DFT results

Calculations on cesium silver bismuth fluoride (Cs2AgBiF6) (Fm-3m, #225) with r2SCAN+rVV10 yield a total magnetic moment per atom of 0.0 μB per atom.